Simulation summary

| compound | symmetry | system | functional | remark | result |
|---|---|---|---|---|---|
| ZrGeSi<sub>2</sub>O<sub>8</sub> | I-4, no. 82 | -0.75% biaxial strain in the (001) plane | rigid-ion Morse (force field) | - | strain energy E<sub>s</sub> 2.049 meV per atom; ⟨σ<sub>∥</sub>⟩ (tension positive) -4.456 GPa |
| tetragonal BiOBr | P4/nmm | +1.5% uniaxial strain along [100], other dimensions held | optB88-vdW | - | strain energy E<sub>s</sub> 1.560 meV per atom; applied uniaxial stress (σ > 0 for tension) 1.567 GPa |
| ordered In<sub>0.5</sub>Ga<sub>0.5</sub>Sb | P3m1, no. 156 | -2% biaxial strain in the (10-10) plane | DFT-PBEsol | - | strain energy E<sub>s</sub> 7.764 meV per atom; ⟨σ<sub>∥</sub>⟩ (tension positive) -1.907 GPa |
| In2MnSnTe4 | I-42m | -0.8% biaxial strain in the (001) plane | MACE-MPA-0 (machine-learned potential) | - | strain energy E<sub>s</sub> 0.306 meV per atom; ⟨σ<sub>∥</sub>⟩ (tension positive) -0.184 GPa |
| VHfSe<sub>2</sub>Te<sub>2</sub> | - | 2D slab, +2% uniaxial strain along a shortest lattice vector | PET-OMat-S (machine-learned potential) | - | strain energy E<sub>s</sub> 2.112 meV per atom; uniaxial membrane stress (negative in compression) 0.833 N/m |
| Nb<sub>3</sub>YC<sub>3</sub> | P-6m2, no. 187 | -3% biaxial strain in the (0001) plane | PET-OMAD-S (machine-learned potential) | doubtful: it relaxed to a cell whose proportions differ from the given one's by over 8% | strain energy E<sub>s</sub> 16.36 meV per atom; ⟨σ<sub>∥</sub>⟩ (tension positive) -5.737 GPa |
| Co<sub>2</sub>Sc<sub>3</sub>Ge<sub>3</sub> | Cmcm, no. 63 | +1% biaxial strain in the (001) plane | MACE-MPA-0 (machine-learned potential) | - | strain energy E<sub>s</sub> 1.825 meV per atom; ⟨σ<sub>∥</sub>⟩ (tension positive) 1.757 GPa |
| La4Ni3O8 | I4/mmm | +2% biaxial strain in the (100) plane | MACE-MPA-0 (machine-learned potential) | - | strain energy E<sub>s</sub> 3.479 meV per atom; ⟨σ<sub>∥</sub>⟩ (tension positive) 2.029 GPa |